- NaLiH2S2 (C2, no. 5): DFT-LDA formation energy from the elements -0.88 eV atom⁻¹
- Ca2MgGa3 (R-3m, no. 166): BLYP formation energy from the elements -0.39 eV atom⁻¹
- Ti2TaSn (Fm-3m, no. 225): rVV10 formation energy from the elements -0.16 eV atom⁻¹
- BaMgIn3 (I-4m2): MACE-MPA-0 (machine-learned potential) formation energy from the elements -0.36 eV atom⁻¹
- CaSrAgGa (F-43m, no. 216): DFT (PBEsol) formation energy from the elements -0.30 eV atom⁻¹
- wolframite indium tantalate (P2/c, no. 13): HSE06 hybrid DFT formation energy from the elements -2.45 eV atom⁻¹
- praseodymium aluminate (R-3c, no. 167): r2SCAN meta-GGA formation energy from the elements -3.63 eV atom⁻¹
- ordered Ta0.5Nb0.5W5 (P-1, no. 2): rVV10 (remark: doubtful: it includes the strain energy of another functional's geometry) formation energy from the elements -0.03 eV atom⁻¹
- CdHgSTe (Pmm2): HSE06 hybrid DFT formation energy from the elements -0.44 eV atom⁻¹
- Li2HgPbTe4 (I-42m): PET-MAD-S 1.6 (machine-learned potential) formation energy from the elements -0.53 eV atom⁻¹
- In5Al2As5Bi2 (R3m, no. 160): DFT (PBEsol) formation energy from the elements -0.12 eV atom⁻¹
- Ba2SrZn3O6 (C2): SCAN+rVV10 formation energy from the elements -2.35 eV atom⁻¹
- WSiC2 (P63mc): DFT (PBEsol) formation energy from the elements 0.30 eV atom⁻¹
- K3TeO4Cl (P-43m, no. 215): r2SCAN meta-GGA formation energy from the elements -1.68 eV atom⁻¹
- CuAlSnTe4 (I-4, no. 82): AM05 formation energy from the elements -0.16 eV atom⁻¹
- VRh2Ni (P4/mmm, no. 123): RPA@r²SCAN formation energy from the elements -0.31 eV atom⁻¹